First-principles data

| compound | case | method | remark | result |
|---|---|---|---|---|
| O-vacancy defect with NH added, near the a-SiO2/a-InGaZnO4 heterointerface | within non-crystalline InGaZnO4, 2.2 Å from interface no. 1 | HSE | one site in one model; the passivant doesn't stay bonded at the defect; a nearby site is lower; a lower state of another sort isn't counted; includes a wider rearrangement of the stack; an unsure charge correction; this method missed its lab check | trap energy ET − EV for the +6/+5 transition, with respect to the a-InGaZnO4 valence band 1.43 eV |
| C_O point defect close to the interface of amorphous HfO2 on amorphous InGaZnO4 | within non-crystalline InGaZnO4, 0.9 Å from interface no. 1 | HSE | one site in one model; a metastable level; the glass itself may hold the carrier; includes a wider rearrangement of the stack; this method missed its lab check | trap energy ET − EV for the +3/+2 transition, with respect to the a-InGaZnO4 valence band 2.55 eV |
| O vacancy with added N near the amorphous Al2O3/amorphous InGaZnO4 interface | within non-crystalline Al2O3, 0.4 Å from interface no. 2 | TASK | one site in one model; the glass itself may hold the carrier; includes a wider rearrangement of the stack; an unsure charge correction; the same calculation in HSE06 missed its lab check | trap energy ET − EV for the +5/+4 transition, with respect to the a-InGaZnO4 valence band 0.38 eV |